At the rVV10 level, a neutral S vacancy (site 2 of 3) in Ge8S3Se4Te (Pm) (32-atom cell, from the pure elements) shows an E_f of 2.31 eV.
At the MS-B86bl level, a cubic AgNi4S8(001) slab (F-43m, #216) (t_film = 4.8 Å) shows an average DOS within approximately ±0.2 eV of the Fermi level of 0.462 states/eV per atom.
At the r²SCAN level, the point defect Al_In (site 1 of 2) in tetragonal In6ZnY (P4/mmm, #123) (substitution level 1/24) shows a substitution energy E_sub of 0.37 eV.
At the HSE level, monoclinic CdSnPbSe3 (C2, #5) shows a theoretical band-gap energy of 0.34 eV.
According to r²SCAN, a neutral Ag vacancy (site 1 of 5) in Ag12InAl3 (P4/mmm) (32-atom cell) has an average displacement of first-nearest-neighbor atoms away from the defect site of -0.014 Å and a maximum atomic displacement in the host lattice of 0.034 Å.
According to r2SCAN+D3(BJ), a neutral S vacancy (site 7 of 8) in NbWS4 (R3m) (36-atom cell) has an average DOS within approximately ±0.4 eV of the Fermi level of 0.380 states/eV per atom.
According to r²SCAN, a cubic GaInAgLa(110) slab (F-43m, #216) (t_film = 12.6 Å) has an average nearest-neighbor distance of 2.976 Å, a height difference between the highest and lowest nuclei in the film of 11.02 Å and a shortest nearest-neighbor distance of 2.824 Å.
According to r2SCAN+SOC, a (001) film of WCr2 (about 13 Å thick, with V for the outermost Cr) (remark: doubtful) has an electron work function of 3.56 eV.
At the HSE level, Mg substituting for Cu in LiLa2CuO2S2 (P-4m2) (1 in 4) shows a theoretical widest DOS gap near the Fermi level EF of 3.134 eV and a theoretical energy separation between the highest filled and lowest empty states of 0.000 eV.
According to r²SCAN, the point defect Rh_Si in thortveitite-type Y2Si2O7 (substitution level 1/6) (remark: doubtful) has a theoretical widest DOS gap near the Fermi level EF of 1.258 eV.
At the r²SCAN level, the point defect Si_Se in wurtzite ZnSe (P63mc, #186) (substitution level 1/18) shows a net spin magnetic moment per cell of 2 Bohr magnetons and a maximum atom-resolved spin moment of 0.468 Bohr magnetons.
According to r²SCAN, the (110) surface of Ta5W (P4/mmm) (6.9 Å film) has an average DOS within approximately ±0.2 eV of the Fermi level of 1.121 states/eV per atom.
At the GGA-PBEsol level, an orthorhombic SnAgScS3(010) slab (Cmcm, #63) (t_film = 20.5 Å) shows an ionization potential of 5.10 eV.
According to PET-OMat-S (machine-learned potential), the neutral point defect Ni_Al in tetragonal Al2AgNi (P4/mmm, #123) (32-atom host supercell, chemical potentials taken from the elemental phases) has an E_f of 0.14 eV.
According to HSE, a (10-10)-oriented film of VTl2AgCl6 (thickness t ≈ 12 Å (ordered-cell indices), F substitution at the outermost Cl sites) has an ionization potential of 6.57 eV.
At the GGA-PBEsol level, a triclinic GaAuTe3(010) slab (P-1, #2) (t_film = 6.4 Å) shows an ionization potential of 4.46 eV.
According to WC, Mg4Rh2PtAu (R-3m) has an average DOS within approximately ±0.4 eV of the Fermi level of 0.273 states/eV per atom.
At the GGA-PBEsol level, tetragonal Al2ScY (P4/mmm, #123) shows a S-wave velocity of the polycrystalline material of 3.230 km s⁻¹ and an elastic-constant Debye temperature TD of 389.7 K.
According to PET-OMat-S (machine-learned potential), Sn2Ge8S2Te7Se (Pm) has an E_form of -0.17 eV atom⁻¹.
According to PBEsol0, Re substituting for Zr in ZrO2 (P42/nmc) (1 in 16) (remark: doubtful) has a theoretical widest DOS gap near the Fermi level EF of 2.498 eV. In the lab, undoped ZrO2 (tetragonal, P42/nmc) shows a band gap of 5.8 eV.
At the r²SCAN level, a rhombohedral Al4Co2Ir(0001) slab (R-3m, #166) (t_film = 6.5 Å) shows an average DOS within approximately ±0.2 eV of the Fermi level of 0.625 states/eV per atom.
At the HSE level, a tetragonal GaNiFe2(100) slab (I4/mmm, #139) (t_film = 3.5 Å) shows a theoretical band-gap energy of 0.00 eV.
According to r²SCAN, the point defect Lu_La in hexagonal CuNiLa2Ge2 (P-6m2, #187) (substitution level 1/8) has a substitution energy E_sub of 0.35 eV.
At the r2SCAN+SOC level, the neutral point defect Hf_i in hexagonal ZrHf3Mg3 (P63/m, #176) (28-atom host supercell, chemical potentials taken from the elemental phases) (remark: doubtful: it includes the strain energy of another functional's geometry) shows an E_f of 2.36 eV.